Simulation summary

optB88-vdW//rev-vdW-DF2 predicts that Al(C₂H₅)Br₂(a) → Al(C₂H₅)Br(a) + Br(a) on the Al-terminated (110) face of Al₃Ta (remark: the same calculation in rev-vdW-DF2 missed its lab check; no saddle was found on the path; the top lies below the separated reactants or products) has an energy of the proposed path's top above the adsorbed reactant of 0.28 eV and an energy of the proposed path's top relative to the gas-phase reactant of -1.86 eV.
r2SCAN+rVV10//rev-vdW-DF2 gives cyclo[CH(SiH₂)CHCHCHCH]* decomposition to adsorbed cyclopentadienyl and SiH₂* over Si-terminated tetragonal MoSi₂(112) (remark: the same calculation in rev-vdW-DF2 missed its lab check; the surface itself rearranges; no saddle, as the path falls straight to the products) an energy of the proposed path's top above the adsorbed reactant of 1.03 eV.
optB88-vdW//rev-vdW-DF2 predicts that the reaction Mo((CH3)3CN)2(N(CH3)2)2* → Mo((CH3)3CN)(N(CH3)2)2* + (CH3)3CN* on Mo(321) (remark: the same calculation in rev-vdW-DF2 missed its lab check; no saddle was found on the path) has an energy of the proposed path's top above the adsorbed reactant of 0.27 eV and an energy of the proposed path's top relative to the gas-phase reactant of -4.40 eV.
optB88-vdW//rev-vdW-DF2 gives the dissociation of adsorbed O₃ into adsorbed O₂ and O on Ir(211) (remark: the same calculation in rev-vdW-DF2 missed its lab check; a stray imaginary mode, so a lower structure may lie near; it probably has a faster way to split; no saddle, as the path falls straight to the products) an energy of the proposed path's top above the adsorbed reactant of 0.00 eV.
rev-vdW-DF2 gives the reaction Al(N(CH3)2)(Cp)* → Al(N(CH3)2)* + (Cp)* on Al/Ni-terminated NiAl(110) (remark: this method missed its lab check; no saddle was found on the path) an energy of the proposed path's top above the adsorbed reactant of 0.96 eV.
optB88-vdW//rev-vdW-DF2 gives the elementary step SiHI₂* + * → SiI₂* + H* on tetragonal WSi₂(112) with Si termination (remark: the same calculation in rev-vdW-DF2 missed its lab check; no saddle, as the path falls straight to the products) an energy of the proposed path's top above the adsorbed reactant of 0.38 eV.